We ran r²SCAN ΔSCF on HSE06 geometries on a Si atom (bonded to 4 O at 1.57 to 1.74 Å; 2.4 Å from the defect's centre; 2.1 Å into the amorphous SiO2 from the interface) at interstitial H (charge +1; 3.0 Å into the amorphous SiO2 from the interface) in a stack of Si(110)–SiO$_{2}$ interface (remark: atoms' shifts narrowly missed their lab check; one small model of the interface; the frozen core made Si's shifts 12% too large in test molecules) and found that its core-level Si 2p binding-energy shift (relative to the same atom without the defect) is 1.48 eV.